Simulation summary

Re2Al (I4/mmm, #139)
functional: DFT-PBEsol
volume per atom: 14.1 Å³/atom

α-NaFeO2-type KBiS2
functional: HSE06 with spin-orbit coupling
minimum direct gap minus fundamental gap from HSE06 with spin-orbit coupling: 0.31 eV
HSE06 band gap reduction due to spin-orbit coupling: 0.59 eV

Cs3AgSn4 (Pmmn), (010) surface
functional: r2SCAN+rVV10
surface energy per unit area: 0.27 J m⁻²

Zr5CuBi3 (10-10) surface (P63/mcm, #193)
functional: r2SCAN+rVV10
surface energy per unit area: 1.27 J m⁻²

Ba7Bi4O (C2/m, #12)
functional: r2SCAN+rVV10
E_form: -1.39 eV per atom

geikielite (MgTiO3)
functional: r2SCAN+rVV10
E_form: -3.31 eV per atom
lab value: formation enthalpy = -1576.2 kJ/mol

ordered Mg0.25Hg0.25Cd0.5Se (I-42m, #121)
functional: r2SCAN+rVV10
bulk modulus B: 53 GPa

Ca4AsCl5 (C2/m, #12)
functional: DFT-r2SCAN
magnetic moment per atom: 0.00 μ_B/atom

Sn2As2Te5 (P-3m1, #164)
functional: r2SCAN+rVV10
E_form: -0.10 eV per atom

BaPb(BO3)2 (R-3, #148)
functional: DD-r2SCANH with spin-orbit coupling
theoretical band-gap energy: 4.86 eV

CaSc5Pd6 (P4/mmm, #123)
functional: DFT-r2SCAN
magnetic moment per atom: 0.00 μ_B/atom

Mg3TeO6 (R3)
functional: DFT-r2SCAN
EST (hole): 0.979 eV
separation between the STH level and the top of the valence band: 2.37 eV